Simulation summary

Within GGA-PBEsol, PtCo3Sn2Si2 (space group Pm) is found to have an energy of formation of -0.3 eV per atom.